Simulation summary

Al1 O6 V1 W1 (Pbcn) was studied in r²SCAN+U, where its magnetic moment equals 0.00 μB/atom.
Within DFT (r2SCAN), Cr1 La1 O1 S2 (Pnma) is found to have a magnetic moment of 0.60 μB/atom.